{"compound": "HfSi2O6", "space_group": "C2, No. 5", "method": "DFT (r2SCAN)", "ΔE_f [eV atom⁻¹]": -3.16}
{"compound": "CoRhAl6", "space_group": "P31m, No. 157", "system": "spin-orbit: if heavy", "method": "phonons alone in r²SCAN, at 300 K", "resistivity due to electron-phonon scattering at 300 K [μΩ cm]": 17.79, "r2SCAN electron mean free path at 300 K, including any spin-orbit correction [nm]": 21.4}
{"compound": "V2Mo6MnFe", "space_group": "R3m, No. 160", "method": "DFT (r2SCAN)", "D_calc [g/cc]": 8.93, "energy above the lowest-energy combination of other phases [meV per atom]": 110, "atomization energy per atom [eV atom⁻¹]": 5.09, "density of states at the Fermi level [per eV per atom]": 0.54}
{"compound": "(0001) AlRhO3 surface", "space_group": "R3m, No. 160", "method": "DFT (r2SCAN)", "remark": "may be polar", "surface formation energy [J m-2]": 1.98}
{"compound": "CoAlO3", "space_group": "R3c, No. 161", "method": "DD-r²SCANH", "E_g^dir − E_g (DD-r2SCANH) [eV]": 0.00}
{"compound": "Pt3Ga3Si4", "space_group": "Im-3m, No. 229", "method": "DFT (r2SCAN)", "volume per atom [Å^3/atom]": 15.9}
{"compound": "HfZrN2", "space_group": "R-3m, No. 166", "method": "DFT (r2SCAN)", "ΔE_f [eV atom⁻¹]": -1.97}
{"compound": "(110) Fe3Zn surface", "space_group": "Fm-3m, No. 225", "method": "DFT (r2SCAN)", "surface formation energy [J m-2]": 2.03}
{"compound": "YOs2", "space_group": "Fd-3m, No. 227", "method": "DFT (r2SCAN)", "calculated VBM–CBM gap [eV]": 0.00, "experiment": "YOs2 (C14, P63/mmc): band gap 0 eV (a metal, no gap)"}
{"compound": "(101) HfSnTe3 surface", "space_group": "Fddd, No. 70", "method": "DFT (r2SCAN)", "surface formation energy [J m-2]": 0.19}
{"compound": "SnGeO3", "space_group": "R-3, No. 148", "method": "a photodiode's simulation (drift-diffusion, with HSE06's gap and AMSET on r²SCAN's bands)", "remark": "for evenly absorbed light, since the calculation absorbs none", "photodiode cut-off frequency [GHz]": 2.63, "saturation photocurrent per unit area [A/cm²]": 391.9}
{"compound": "Si31C33", "space_group": "P-43m, No. 215", "system": "temperature: 300", "method": "Boltzmann equation in r²SCAN", "directionally averaged lattice thermal conductivity κ_L at 300 K from the r2SCAN phonon BTE [W/m·K]": 267.16, "r2SCAN BTE phonon thermal conductivity κ_ph in the direction of poorest heat conduction at 300 K [W/m·K]": 267.16, "κ_L anisotropy (max/min) at 300 K from the r²SCAN phonon BTE": 1.00, "average phonon broadening relative to mode frequency at 300 K from the BTE with the r2SCAN functional [%]": 0.14}